TASK gives neutral interstitial I in I (P2/c, no. 13) (32-atom host supercell) (remark: doubtful) a total spin magnetic moment of the cell of 1 μB.